SrFe4O8 [P-1] by r2SCAN+U -> effective electron mass at 4° to the a direction 1.5 mₑ, effective electron mass at 17° to the b* axis 4.0 mₑ
AuSbSe [Pm] by DFT (r2SCAN) -> bandwidth of hyperbolic dispersion 0.11 eV, mean interband ε″ (800–2500 nm) 35
BaMn2F6 [P-31m] by r2SCAN+U -> spin splitting between the valence band edges 3.44 eV, CBM offset between the two spin channels 0.63 eV
SrFeSn(PO4)3 [R-3] by r2SCAN+U -> shortest P–O distance 1.52 angstrom, shortest Fe–O distance 1.98 angstrom, shortest Sn–O distance 2.00 angstrom, shortest Sr–O distance 2.55 angstrom
Tl3CeSb2S6 [C2/m] by r2SCAN+rVV10 -> Tl 6s projected DOS at the Fermi level (states/eV per Tl atom) 0.00, Tl 6p projected DOS at the Fermi level (states/eV per Tl atom) 0.002, Ce 5d projected DOS at the Fermi level (states/eV per Ce atom) 0.00, Ce 4f projected DOS at the Fermi level (states/eV per Ce atom) 0.42, Sb 5s projected DOS at the Fermi level (states/eV per Sb atom) 0.00, Sb 5p projected DOS at the Fermi level (states/eV per Sb atom) 0.003
Nb3Cr2Ru [P4/mmm] by DFT (r2SCAN) -> shortest Nb–Cr distance 2.66 angstrom, shortest Nb–Ru distance 2.74 angstrom
LiSrPuSe3 [P21/m] by r2SCAN+rVV10 -> EFG V_zz (Li) 0.043 ×10²¹ V/m², electric field gradient asymmetry η at the lithium nucleus 0.16, Li NQCC (absolute value) 0.042 MHz, frequency of the uppermost Li NQR line 0.021 MHz, EFG V_zz (Sr) 1.68 ×10²¹ V/m², electric field gradient asymmetry η at the strontium nucleus 0.38
LaBiO3 [R-3] by GW (G0W0@r2SCAN) -> computed bandgap energy 4.3 eV
C10H14Cl2MnN2O2 [P-1] by r2SCAN+rVV10 -> elastic constant C11 34.3 GPa, elastic constant C12 15.3 GPa, elastic constant C13 8.5 GPa, elastic constant C22 35.4 GPa, elastic constant C23 8.6 GPa, elastic constant C33 39.6 GPa
Zr6PTe2 [P-62m] by DFT (r2SCAN) -> shortest Zr–P distance 2.65 angstrom, shortest Zr–Te distance 2.95 angstrom
Mg2Bi [I4/mmm] by DFT (r2SCAN) -> formation energy from the elements -0.2 eV per atom
MgPd3Au [C2/c] by DFT (r2SCAN) -> ε_1 at 633 nm -7.3, optical dielectric constant (imaginary part, 633 nm) 19